When the (10-14) surface of MgIn2N2 in R-3m (ending in In over N, from the bulk band edges) is calculated with DFT (r2SCAN), the conduction band minimum below the vacuum level is 3.47 eV. When the (011) surface plane of BiCo2BP2O10 in P21/m (outermost layer O, subsurface O, O and P) is calculated with r²SCAN+U, the surface energy is 0.95 J m-2. When the (11-23) surface plane of Ba2Ti7O16 in R-3 (outermost layer 2 O, subsurface 3 O) is calculated with DFT (r2SCAN), the occupied surface-state energy relative to the VBM is 0.18 eV and the isotropic surface stress f (tensile positive) is 1.9 N/m. When the (103) surface plane of BaMg2P2 in I4/mmm (outermost layer Mg, subsurface P) is calculated with DFT (r2SCAN), the surface energy is 0.60 J m-2. We ran DFT (r2SCAN) on the (101) surface plane of zircon-type ScVO4 in I41/amd (outermost layer Sc, subsurface 2 O) and found that its outward relaxation of surface Sc atoms relative to the slab center is -0.41 Å. We ran r²SCAN+rVV10 on a neutral selenium-site vacancy (V_Se) in PbSe in Cmcm (under selenium-rich conditions) and found that its unrelaxed defect formation energy is 2.62 eV and its Δμ_tot is 0.0 μ_B. When the (010) surface plane of BaGa4Se7 in Pc (outermost layer half a layer of Se, subsurface BaGaSe, from the bulk band edges) is calculated with hybrid DFT (HSE06), the ionisation energy is 5.81 eV. We ran r²SCAN+rVV10 on the (110) surface plane of Tl2Au2P2Se6 in C2/m (outermost layer Se, subsurface Tl, from the bulk band edges) and found that its conduction band minimum below the vacuum level is 4.19 eV. We ran DFT (r2SCAN) on CoNiAs6 in C2/m and found that its volume is 17.7 Å³/atom. When ZrTi3Te8 in R-3m is calculated with r²SCAN+rVV10, the layer thickness z_max − z_min from atomic coordinates is 3.49 Å, the layer strain upon isolation from the bulk is 0.0 %, the bulk interlayer spacing is 6.92 Å and the shortest interatomic distance between layers is 4.05 Å. When the (0001) surface plane of CaSc3Rh4 in R-3m (outermost layer half a layer of Ca, subsurface Rh) is calculated with DFT (r2SCAN), the outward relaxation of surface Ca atoms relative to the slab center is 0.16 Å. We ran r²SCAN with HSE06 band edges on substitutional copper on the titanium site (Cu_Ti) in tetragonal BaTiO3 in P4mm (optimal growth conditions for forming the defect) (remark: further charges may be stable; By its imaginary polar vibration the perfect crystal would distort at 0 K, and these numbers are for the undistorted form) and found that its defect formation energy of the -1 charge state for E_F at the valence band edge is 2.32 eV, its defect formation energy of the -2 charge state for E_F at the valence band edge is 3.50 eV and its defect formation energy of the -3 charge state for E_F at the valence band edge is 6.09 eV.